Calculated properties

Within DFT-r2SCAN, CaCu(CO3)2 in P-1 is found to have a net moment of 0.10 μB per atom. Within r2SCAN+rVV10, CH2HgN5 in P21/c is found to have an electrons per atom (filled shells, H 1s) of 0.5 and a band centre from the valence band top (filled shells, H 1s) of -7.90 eV. AuZrF6 in P-1 was studied in r2SCAN+rVV10, where its bulk modulus equals 33 GPa. Y2CuO4 in I4/mmm was studied in DFT-r2SCAN, where its nearest neighbours (Cu–O) equals 1.92 Å and its nearest neighbours (Y–O) equals 2.24 Å. CsKZnH4 in Cmcm was studied in DFT-r2SCAN, where its hole mass (along a) equals 0.73 m_e, its hole mass (along c) equals 1.7 m_e and its hole mass (along b) equals 7.2 m_e. Within DFT-r2SCAN, Sc3MgO in Cm (remark: metallic, and in good metals electrons carry most of the heat) is found to have a bulk over shear modulus of 1.71, a longitudinal sound speed of 6.65 km/s, a transverse sound speed of 3.81 km/s, a mean sound speed of 4.23 km/s, a Debye temperature of 467 K and a minimum lattice thermal conductivity of 1.1 W/(m K). Within DFT-HSE06, Sr2EuCu2NbO8 in I4/mcm is found to have a theoretical band gap of 2.60 eV. Mg2ZrPt9 in P4/mmm was studied in DFT-r2SCAN, where its electrons per atom (filled shells, Zr 4d) equals 3.0, its band centre from the Fermi level (filled shells, Zr 4d) equals -3.66 eV, its electrons per atom (filled shells, Pt 5d) equals 9.0 and its band centre from the Fermi level (filled shells, Pt 5d) equals -3.37 eV.